Ba3SrMg2P3Cl3 (Cm)
functional: GGA-PBEsol
mean distance from Ba to its 9 nearest neighbours: 3.401 Å
mean distance from Sr to its 9 nearest neighbours: 3.358 Å

Mg₂Sr₃BaP₃Cl₃ (Cm)
functional: GGA-PBEsol
mean distance from Ba to its 9 nearest neighbours: 3.456 Å
mean distance from Sr to its 9 nearest neighbours: 3.371 Å

Mg₂Sr₂Ba₂P₃Cl₃ (Cm)
functional: GGA-PBEsol
mean distance from Ba to its 9 nearest neighbours: 3.388 Å
mean distance from Sr to its 9 nearest neighbours: 3.317 Å